Compound & Space group & Functional & Result \\
\hline
calcium metavanadate & C2/m & PBEsol & modulus of rigidity (Hill average) 25.51 GPa; E$_{Hill}$ 56.76 GPa; VRH Poisson's ratio 0.112; longitudinal acoustic velocity (polycrystalline average) 4.407 km s⁻¹; transverse elastic wave velocity in the polycrystal 2.913 km s⁻¹ \\
ordered CsK$_{0.5}$Rb$_{0.5}$Se$_{0.75}$S$_{0.25}$ & Fmm2 & PBEsol & modulus of rigidity (Hill average) 5.48 GPa; E$_{Hill}$ 14.68 GPa; highest Γ-point phonon frequency of the simulation cell 149.2 cm-1; Cs$_2$KRbS$_2$–Cs$_2$KRbSe$_2$ mixing energy (P-4m2 endmembers as reference) 1.562 meV/atom; VRH Poisson's ratio 0.339; longitudinal acoustic velocity (polycrystalline average) 2.575 km s⁻¹ \\
Ta$_3$W$_5$ & Cmmm & PET-OMat-S (machine-learned potential) & modulus of rigidity (Hill average) 84.96 GPa; E$_{Hill}$ 229.2 GPa; VRH Poisson's ratio 0.349; longitudinal acoustic velocity (polycrystalline average) 4.505 km s⁻¹; transverse elastic wave velocity in the polycrystal 2.171 km s⁻¹; θ$_D$ from the mean sound velocity 283.5 K \\
Ca$_6$SnO$_8$ & Fm-3m & PET-OMat-S+D3(BJ) (machine-learned potential) & modulus of rigidity (Hill average) 67.54 GPa; E$_{Hill}$ 167.0 GPa; C$_{11}$ 200.7 GPa; C$_{12}$ 57.89 GPa; C$_{44}$ 65.07 GPa; VRH Poisson's ratio 0.236 \\
AlMo$_5$ & Cmmm & EAM (force field) & modulus of rigidity (Hill average) 91.72 GPa; E$_{Hill}$ 237.2 GPa; VRH Poisson's ratio 0.293; longitudinal acoustic velocity (polycrystalline average) 5.972 km s⁻¹; transverse elastic wave velocity in the polycrystal 3.231 km s⁻¹; θ$_D$ from the mean sound velocity 426.4 K \\
CaCdSn$_3$O$_8$ & Cm & MACE-MPA-0+D3(BJ) (machine-learned potential) & modulus of rigidity (Hill average) 41.01 GPa; E$_{Hill}$ 110.0 GPa; VRH Poisson's ratio 0.342; longitudinal acoustic velocity (polycrystalline average) 5.402 km s⁻¹; transverse elastic wave velocity in the polycrystal 2.649 km s⁻¹; θ$_D$ from the mean sound velocity 368.2 K \\
AgBSe$_2$ & Cc & PET-MAD-S 1.6 (machine-learned potential) & modulus of rigidity (Hill average) 12.29 GPa; E$_{Hill}$ 32.79 GPa; VRH Poisson's ratio 0.334; longitudinal acoustic velocity (polycrystalline average) 3.175 km s⁻¹; transverse elastic wave velocity in the polycrystal 1.587 km s⁻¹; θ$_D$ from the mean sound velocity 185.0 K \\
Rb2ScCl5 & P4/mmm & PBEsol & modulus of rigidity (Hill average) 5.28 GPa; E$_{Hill}$ 13.96 GPa; C$_{11}$ 22.99 GPa; C$_{12}$ 2.10 GPa; C$_{13}$ 5.26 GPa \\